r2SCAN+U predicts that Mg4CoO5 [P-1] has a mh* at 18° from [111] of 20 mₑ and a mh* at 4° from [10−1] of 43 mₑ.
r2SCAN predicts that Ga6Cu3Y2 [P-62m] has a 4d orbital population per Y atom (occupied states) of 2.1, a centroid of the occupied Y 4d PDOS (EF = 0) of -2.43 eV, a 3d orbital population per Cu atom (occupied states) of 9.7, a centroid of the occupied Cu 3d PDOS (EF = 0) of -3.62 eV, a 4s orbital population per Ga atom (occupied states) of 1.1 and a centroid of the occupied Ga 4s PDOS (EF = 0) of -6.52 eV.
r2SCAN gives ScPd9Te2 [P4/mmm] a real part of the dielectric function at 633 nm of -0.40 and an Im(ε) at 633 nm of 26.
r2SCAN+rVV10 gives Sn5BiTe4 [I4/mmm] a real part of the dielectric function at 633 nm of -28 and an Im(ε) at 633 nm of 34.
r2SCAN+rVV10 gives KBrCl3 [P1] a [110]-direction electron mass of 0.46 mₑ.
r2SCAN predicts that Ag4LaSr3 [P4/mmm] has a principal component of the electric field gradient at the lanthanum site of 1.09 ×10²¹ V/m², a (Vxx − Vyy)/Vzz at the La site of 0.00, a La quadrupolar coupling magnitude of 5.43 MHz and a frequency of the uppermost La NQR line of 1.16 MHz.
r2SCAN+U gives Cd2NiPaO6 [C2/m] a ΔEf of -2.08 eV per atom.
r2SCAN predicts that Ta5Fe4P4 [I4/m] has an ωp of 1.76 eV, an RMS Fermi velocity of 1.75 ×10⁵ m/s, a product of electrical resistivity ρ and carrier mean free path λ of 31.8 ×10⁻¹⁶ Ω m², a minimum plasma frequency of 1.70 eV, a maximum Drude plasma frequency of 1.88 eV and a resistivity–mean free path product along the best axis of 30.2 ×10⁻¹⁶ Ω m².
r2SCAN predicts that GaMnCs2H6 [P-3m1] has a Mn–H nearest-neighbor distance of 1.67 Å, a Ga–H nearest-neighbor distance of 1.95 Å and a Cs–H nearest-neighbor distance of 3.11 Å.
r2SCAN gives Au4AgCa3 [P4/mmm] a ρλ product along the least favorable axis of 15.1 ×10⁻¹⁶ Ω m².
r2SCAN+U+rVV10 gives Cr2Mn4MgO12 [C2] a band-gap shift per unit pressure of -2.7 meV/GPa, a calculated dE_g/d ln V of 0.18 eV, a calculated logarithmic volume derivative of the minimum direct bandgap of 0.08 eV, a logarithmic derivative of the magnetic moment with respect to volume of 0.14 and a modulus of hydrostatic compression of 65.9 GPa.
r2SCAN gives Li2Mg2RuPdSn2 [P-4m2] a 5p orbital population per Sn atom (occupied states) of 3.5 and a centroid of the occupied Sn 5p PDOS (EF = 0) of -3.13 eV.
r2SCAN gives PtPdNiMo [P4mm] an average Bader volume of Mo of 13.0 Å³, an average Bader volume of Ni of 11.4 Å³, an average Bader volume of Pd of 14.9 Å³ and an average Bader volume of Pt of 16.6 Å³.
r2SCAN gives MoNiB [Pnma] a ratio of absorption cross-section to particle volume for a small sphere suspended in water at wavelengths of 400 to 700 nm of 10 μm²/μm³ and a ratio of absorption cross-section to particle volume for a small sphere suspended in water at wavelengths of 700 to 1350 nm of 3.4 μm²/μm³.
r2SCAN+rVV10 gives anti-PbO-type CoSe a Co 3d projected DOS at the Fermi level (states/eV per Co atom) of 0.92 and a Se 4p projected DOS at the Fermi level (states/eV per Se atom) of 0.46.
r2SCAN+rVV10 predicts that RbHgNpTe3 [Cmcm] has a net magnetic moment μ of 0.67 μB/atom.